DFT results

Q: What does r2SCAN meta-GGA give for Ru at the Σ9 (221)[1-10] symmetric tilt grain boundary in fcc Ir (substituting for Ir 1.7 Å from the boundary plane, one solute atom per 0.89 nm²) (remark: this method missed its lab check)?
A: The segregation energy ΔE_seg from a bulk Ir substitutional site (negative if bound) is 0.11 eV.